Simulation summary

When the recoil ejection of F from the surface of clean Cu(111) + 9.1 F/nm² (single trajectory, topmost F bonded to 3 Cu atoms of the slab and given 4.12 eV of kinetic energy along the outward normal, 0.66 nm² supercell, T = 0 K) is calculated with r2SCAN molecular dynamics, the rise of the F (at 8.55 fs) is 0.53 Å, the rise of the F (at 19.05 fs) is 1.06 Å, the rise of the F (at 33.12 fs) is 1.58 Å, the rise of the F (at 47.94 fs) is 2.02 Å and the rise of the F (at 67.54 fs) is 2.53 Å.

When the recoil ejection of F from the surface of α-cristobalite SiO2(101) with a single-silanol density of 4.9 nm⁻², plus 0.6 HF/nm² (one trajectory with 8.628 eV imparted along the outward normal to F lying 1.62 Å below the uppermost atom and held to the surface by 1 F-Si bond, 1.63 nm² surface cell at 0 K) is calculated with r2SCAN molecular dynamics, the rise of the F (at 5.99 fs) is 0.54 Å, the rise of the F (at 12.99 fs) is 1.07 Å, the rise of the F (at 19.84 fs) is 1.51 Å, the rise of the F (at 30.34 fs) is 2.07 Å, the rise of the F (at 39.34 fs) is 2.51 Å and the rise of the F (at 51.34 fs) is 3.04 Å.